Computed values

crystal  symmetry  system  method  result
Hg2ZnO3  Cc  -  r²SCAN+rVV10  calculated E_g^dir 1.26 eV
Lu2BeO4  C2/m  -  a learned potential, Reuss's bound at 300 K, on a structure that the potential relaxed and DFT didn't  K_R (300 K, MLIP) 197.5 GPa
Tl2Sn2S3  C2/c  (110) surface  r²SCAN+rVV10  E_surf 0.29 J/m2
P4S10  Cc  -  r²SCAN+D4  V/N 29.4 Å3/atom